| crystal | space group | functional | workfunction [eV] |
|---|---|---|---|
| Sc2AsTe(10-17) surface | R-3m, No. 166 | DFT-r2SCAN | 3.80 |